First-principles data

According to B3LYP-D4/C-PCM, the intermediate in the aqueous oxidation of the Si-C bond of Si(OH)3-CH2SiH3 (a cluster model of SiC or SiCO) by H2SO5 (3 further explicit waters, etchant at 1 mol/L, its parts already together, multistep oxidation; at this point: adduct) has a Si-C distance (bond to the leaving group) of 1.866 Å.
According to RPBE//rev-vdW-DF2, the reaction Ti(CH3CH(CH3)O)3(NH2)* → Ti(CH3CH(CH3)OH)(CH3CH(CH3)O)2(NH)* on N/Ti-terminated TiN(100) (remark: no saddle, and the path may rise further) has an energy of the proposed path's top above the adsorbed reactant of 1.49 eV.
According to r²SCAN, nitrogen substituting for oxygen in amorphous InGaZnO4 with a low density of 5.24 g/cm³ (at an O site originally bonded to Ga at 1.87 Å, In at 2.11 Å, In at 2.15 Å, Fermi level at the conduction band minimum, against ½N2 and ½O2) (remark: a learned potential made the glass; not checked against measurements, and a related check on crystals missed; a single hole may be bound too weakly; one site in one model) has a formation energy (charge 0) of 4.58 eV.
According to r²SCAN, Lu-doped monoclinic Hf0.5Zr0.5O2 (P21/c) with Lu on 12.5% of cation sites and charge-compensating vacancies on 3.12% of O sites (stress-free, one quasi-random Hf14Zr14Lu4O62 cell) (remark: not checked against measurements) has a shortest edge of the pseudocubic cell of 5.182 Å, a middle edge of the pseudocubic cell of 5.204 Å and a longest edge of the pseudocubic cell of 5.341 Å.
According to r²SCAN+rVV10, the reaction Si-H* + Ir(acac)3 → Si-Ir(acac)2* + Hacac (ligand exchange on a hydrogen-ended surface) on Si(100)-(2×1):H, one H per surface dimer atom (1.18 nm² cell) (remark: not checked against measurements) has a desorption energy of the gaseous product of 0.99 eV.
According to HSE06-D3(BJ)//r²SCAN+rVV10, H2O adsorbed on a full inhibitor layer of benzotriazole (bound by benzotriazole + OH* → C6H4N3* + H2O; 2.1 per nm²) on amorphous SiO2 with 4.1 OH per 100 Å² of surface (1.45 nm² cell) (remark: r2SCAN+rVV10 missed its lab check on layers' densities and losses; one patch of a glass that a learned potential made; the slab has a lower form) has a molecular adsorption energy (negative if bound) of -0.63 eV.
At the transition-state theory on ωB97M-V//r²SCAN+rVV10 level, the reaction O-H* + Hf(NEtMe)4 → O-Hf(NEtMe)3* + HNEtMe (Hf(NEtMe)4 = tetrakis(ethylmethylamido)hafnium) at a full inhibitor layer of butylphosphonic acid (bound by BuPO3H2 + OH* → PC4H10O3* + H2O; 3.3 per nm²), less one molecule per cell, on amorphous HfO2 with 6.7 OH per 100 Å² of surface (1.19 nm² cell, gas at 10 Pa) (remark: not checked against measurements; one patch of a glass that a learned potential made; with estimated vibrations) shows a log10 of the net rate per site in s⁻¹, ignoring competing reactions (150 °C) of 4.0, a log10 of the net rate per site in s⁻¹, ignoring competing reactions (250 °C) of 3.0 and a log10 of the net rate per site in s⁻¹, ignoring competing reactions (350 °C) of 1.3.
At the r²SCAN level, Ge (Fd-3m) with P on 3.12% of the Ge sites (1.4×10²¹ cm⁻³) (periodic array of neutral dopants, at the undoped r2SCAN lattice, no spin-orbit coupling, conduction band edge taken at L) (remark: not checked against measurements) shows a shift of the valence band edge on doping (aligned at the host's cores) of -0.127 eV, a spectral weight kept by the valence band edge of 97 %, a share of the valence band edge on P of 2.4 %, a shift of the conduction band edge on doping (aligned at the host's cores) of -0.161 eV, a spectral weight kept by the conduction band edge of 96 % and a share of the conduction band edge on P of 4.3 %.
According to r²SCAN+rVV10, one Cr atom on free-standing pristine monolayer 1H-WS2 (where it lands, in a periodic sheet of 81 atoms) has a highest filled level relative to the vacuum (on the atom's side) of -4.24 eV and a lowest empty level relative to the vacuum (on the atom's side) of -3.93 eV.
According to rev-vdW-DF2, cyclo[CH(SiH3)CHCHCHCH](ads) → Cp(ads) + SiH3(ads) on the Si-terminated (111) surface of C54-TiSi2 (remark: not checked against measurements; the surface itself rearranges) has a reaction energy (each species adsorbed separately) of -0.46 eV.
At the r²SCAN-D4/SMD//B3LYP-D4 with no outer waters level, the aqueous conversion of [CoCl(OH)(H2O)4]⁺ (octahedral, singlet) to [CoCl(OH)(H2O)3]⁺ (trigonal bipyramidal, quintet) (balanced by liquid water) (remark: not checked against measurements; a closed shell was kept, though an open one is lower; a species may have a lower form) shows a standard Gibbs energy change at 25 °C of 6.2 kJ/mol.
According to r²SCAN+rVV10, a vacuum-separated ZrO2 (110) slab containing 8 cation planes and constructed from the cubic structure (space group Fm-3m) (bare) (remark: not checked against measurements; the film left that phase as it relaxed, and what it became depends on the search) has an excess stress per face along the cell's 5.08 Å edge (positive if tensile) of -9.65 N/m, an excess stress per face perpendicular to the cell's 5.08 Å edge (positive if tensile) of 6.84 N/m and a magnitude of the shear excess stress per face along the cell's 5.08 Å edge of 0.06 N/m.
At the r²SCAN+rVV10 level, the etch step (*N)2(*NH)SiF + HCl(g) → (*N)2SiClF···*NH2 (HCl adding across the Si-N back bond (to *NH)) on β-Si3N4(0001) with 6.0 F and 6.0 NH per nm² (1.50 nm² cell) (remark: charges from the smooth valence density) shows a total Bader charge of the atoms that came from the gas (at the transition state) of -0.19 e and a total Bader charge of the atoms that came from the gas (with the products adsorbed) of -0.26 e.
At the harmonic transition-state theory on r²SCAN+rVV10//rev-vdW-DF2 level, CH2C(CH2)N(ads) → CH2CN(ads) + CH2(ads) on Cu(111) (remark: the same calculation in rev-vdW-DF2 missed its lab check on barriers) shows a log10 of the forward rate constant in s⁻¹ (200 °C) of 1.6, a log10 of the forward rate constant in s⁻¹ (300 °C) of 3.7, a log10 of the forward rate constant in s⁻¹ (400 °C) of 5.3 and a log10 of the backward rate constant in s⁻¹ (300 °C, per site at unit coverages) of 7.8.
According to rev-vdW-DF2, SiClN(CH3)2 adsorbed on Ti5Si3(0001) exposing both Si and Ti atoms (remark: the program warned about an electronic state; some starts fell apart, so it may be short-lived) has a net Bader charge on the adsorbate of -0.90 e, a work function change on adsorption (one adsorbate per 1.44 nm²) of -0.23 eV and a highest harmonic wavenumber of the adsorbate of 3044 cm-1.
At the LDA level, a rutile cell of 8 TiO2 formula units with 2 Ti replaced with Ga and 1 O atom removed (lowest arrangement found, (001) film at 0% biaxial strain, space group Cm, the ideal rutile cell's axes a ≤ b) (remark: not checked against measurements) shows a lattice constant a of 4.550 Å, a lattice constant b of 4.550 Å, a lattice constant c of 2.946 Å, a volume per formula unit of 30.48 Å³ and a largest deviation of a cell angle from 90° of 1.8 degrees.